Calculated properties

With r2SCAN+rVV10, we obtain for HfCl4 adsorbed on a full inhibitor layer of benzenethiol (bound by PhSH → C6H5S* + ½ H2; 2.0 per nm²), less one molecule per cell, on bare W(110) (1.48 nm² cell) (remark: not checked against measurements) a molecular adsorption energy, E(surface + molecule) − E(surface) − E(molecule) of -3.19 eV.

With transition-state theory on r2SCAN+rVV10, we obtain for H2 adsorbed on amorphous SiO2 with 4.1 OH per nm², carrying the product of O-H* + Ru(cymene)(chd) → O-Ru(cymene)(chd·H)* (1.45 nm² cell, gas at 10 Pa) (remark: not checked against measurements; one patch of a glass that a learned potential made; the precursor's own reaction is doubtful; the slab has a lower form) a lg θeq for molecular adsorption at 250 °C, with no reactions considered of -6.4.

Calculations on the reaction [C4H9S]* + ZnEt2 → Et* + [C4H9S]ZnEt (ZnEt2 = diethylzinc) at a full inhibitor layer of butanethiol (bound by BuSH → C4H9S* + ½ H2; 5.6 per nm²) on clean TiN(100) (surface cell area 1.78 nm², p = 10 Pa) with transition-state theory on rev-vdW-DF2//r2SCAN+rVV10 (remark: not checked against measurements; from a constrained structure, not a true saddle; in the adsorbed product the ligand only bridges to the surface; its electronic state is in doubt; other bonds change too; the products lie above the transition state; the reference layer relaxed to a lower form; the top may be a constrained point on the way into the layer; with estimated vibrations) yield a log10 of net reaction events per site per second at 150 °C, disregarding competing reactions of -21.3, a log10 of net reaction events per site per second at 250 °C, disregarding competing reactions of -16.5 and a log10 of net reaction events per site per second at 350 °C, disregarding competing reactions of -13.6.

Calculations on (cyclopentadienyl)tris(dimethylamido)zirconium adsorbed on a full inhibitor layer of (dimethylamino)trimethylsilane (bound by SiMe3(NMe2) + H* → SiC3H9* + C2H7N; 2.5 per nm²) on a-HfO2 (6.7 OH/nm²) (simulation cell cross-section 1.19 nm²) with rev-vdW-DF2//r2SCAN+rVV10 (remark: not checked against measurements; one patch of a glass that a learned potential made) yield a molecular adsorption energy, E(surface + molecule) − E(surface) − E(molecule) of -0.67 eV.